Computed values

Q: What does optB88-vdW//rev-vdW-DF2 give for *CH₃NH₂ → *CH₃NH + *H on the Si/Ti-terminated Ti₅Si₃(0001) facet (remark: not checked against measurements; the program warned about an electronic state)?
A: The energy of reaction with all species adsorbed separately is -1.71 eV.

Task: estimate the r2SCAN result for an In atom (bonded to 4 O; 3.99 Å from the defect) at interstitial H (charge +1; as a hydroxyl; nearest metals Ga at 2.5 Å, In at 2.7 Å, Zn at 2.8 Å, Ga at 3.1 Å and In at 3.1 Å) in amorphous InGaZnO_x (In/Ga/Zn molar ratio 3/2/1) (remark: such values missed their lab check, which had only other elements; a learned potential made the glass; includes a lasting rearrangement of the glass).
Answer: C_Q(¹¹⁵In) -141 MHz and asymmetry ηQ of the quadrupole coupling tensor 0.27

Task: estimate the r2SCAN result for an In atom (bonded to 5 O at 2.07 to 2.26 Å) in amorphous form of In₂O₃ (melt-quench model no. 5, without defects) (remark: such values missed their lab check, which had only other elements; a learned potential made the glass).
Answer: C_Q(¹¹⁵In) 274 MHz and asymmetry ηQ of the quadrupole coupling tensor 0.76

Task: estimate the ωB97M-V//ωB97X-D3(BJ) result for the homogeneous gas-phase reaction of the Ti(N(CH₃)₂)4 precursor with SiH₂Cl₂ (silylated product Ti(N(CH₃)₂)3(SiHCl₂), byproduct HN(CH₃)₂) (remark: not checked against measurements; part of the path wasn't followed, so the barrier may be higher).
Answer: H(TS) − ΣH(isolated starting reactants) at 298 K for step 2 of 2 on the singlet path 65.6 kJ mol⁻¹

Q: What does r2SCAN give for the arsenic recoil atom in cubic aluminium arsenide [F4̄3m, cubic] (PKA coordinated by 4 Al, 144-atom supercell, 0 K, recoil about 3° off [110] and 33° from the direction to a bonded neighbor, impact parameter 0.2 Å with the As atom 4.0 Å ahead, single trajectory, PKA energy 32.6 eV) (remark: not checked against measurements)?
A: The stored defect energy after relaxation is 5.79 eV.

Task: estimate the r²SCAN+rVV10 result for the etch step (*O)3Si(OH) + HF(g) → (*O)2SiF(OH) + *OH (HF breaking the Si-O back bond) on α-quartz SiO₂(101̄0) surface with 7.6 vicinal Si-OH groups per nm² (simulation cell of 1.31 nm²) (remark: not checked against measurements).
Answer: adsorption energy ΔE_ads of the unreacted species (more negative = more strongly bound) -0.68 eV

Task: estimate the binary-encounter-Bethe (BEB) theory on G0W0 levels//ωB97X-D3(BJ) result for gaseous Se(OH)(OEt) (name: ethoxo(hydroxo)selenium) (remark: not checked against measurements).
Answer: total ionization cross section at an incident electron energy of 70 eV 13.6 Å², total ionization cross section at an incident electron energy of 100 eV 13.3 Å², total ionization cross section at an incident electron energy of 200 eV 10.7 Å², total ionization cross section at an incident electron energy of 500 eV 6.37 Å² and total ionization cross section at an incident electron energy of 1000 eV 3.88 Å²

Task: estimate the r2SCAN result for InP (F-43m) with Zr on 3.12% of the In sites (6.1×10²⁰ cm⁻³) (periodic array of neutral dopants, at the undoped r2SCAN+rVV10 lattice, site symmetry -42m) (remark: not checked against measurements; another form is close in energy, and other methods may prefer it).
Answer: calculated lattice-strain contribution to the doping-induced band gap change -0.013 eV